Calculated properties

formula, symmetry, case, method, computed band gap [eV]
TiAg2BeS4, No. 121, -, GGA-PBEsol, 0.89
AlNaAsH, No. 186, "uniaxially strained by +2% along [11-20], zero transverse strain", DD-PBE0, 2.83
ordered Zr0.75Ti0.25O2, No. 215, -, HSE, 5.23
GaAl3In2Zn2Sr2, No. 5, -, GGA-PBEsol, 0.00